Computed values

Fe3Si2 (space group R-3m, rhombohedral) by r2SCAN meta-GGA → magnetic moment 0.00 μ_B/atom
(110) LiBC4N4 surface (space group P-43m, cubic) by r2SCAN meta-GGA → VBM depth below vacuum 9.59 eV
Co3Ga2B2 (space group Cmmm, orthorhombic) by r2SCAN meta-GGA → K_0 204 GPa
Ba3AlP3 (space group Cmce, orthorhombic) by HSE06 hybrid DFT → theoretical direct band gap 1.39 eV
CsLiZnO2 (space group C2/c, monoclinic) by r2SCAN meta-GGA → rigidity modulus 18 GPa, Young's modulus 49 GPa
AgMnF6 (space group P-1), (10-1) surface by r2SCAN meta-GGA → specific surface energy 0.35 J m-2
Mg2ZnAs2 (space group P3m1, trigonal) by r2SCAN+rVV10 → volumetric mass density 4.42 g/cm^3, formation energy with respect to competing phases 5 meV/atom, cohesive energy E_c 2.89 eV/atom
Li2HfTeO6 (space group R3, rhombohedral) by HSE06 hybrid DFT → theoretical direct band gap 5.50 eV